Computed values

crystal; symmetry; functional; result
Ca₂SiO₄ (dicalcium silicate); P3̄m1, trigonal; HSE06; calculated Eg (direct) 5.59 eV
Ba(BrO3)2·H2O; C2/c; HSE06; calculated Eg (direct) 6.10 eV
Ba₂Cr₂Ti₄O₁₃; C2/m, monoclinic; r²SCAN+U; calculated Eg (direct) 2.47 eV
Mg2SeS; R3m; HSE06; "calculated Eg (direct) 3.73 eV; calculated E_gap with SO coupling 3.60 eV"
CdInAlS₄; I4̄, tetragonal; HSE06; calculated Eg (direct) 3.22 eV
K2SnTe4; P21/c; HSEsol; "calculated Eg (direct) 1.72 eV; density 4.29 g/cc; decomposition energy (negative if stable) 28 meV atom⁻¹"
CaZn₃Pt₄O₁₂; Im3̄, cubic; r²SCAN; calculated Eg (direct) 0.61 eV
Li2Te; P63/mmc; HSE06; calculated Eg (direct) 2.78 eV
InGa₂AlO₆; P1̄, triclinic; HSE06; calculated Eg (direct) 4.18 eV
ZnIn₂SnP₄; I4̄, tetragonal; HSE06; "calculated Eg (direct) 1.46 eV; calculated E_gap with SO coupling 1.42 eV"
La₂Co₂O₃Te₂; I4/mmm, tetragonal; HSE06; calculated Eg (direct) 2.27 eV
SnVO₄; Cmmm, orthorhombic; HSE06; "calculated Eg (direct) 2.90 eV; density 5.98 g/cc; decomposition energy (negative if stable) 34 meV atom⁻¹"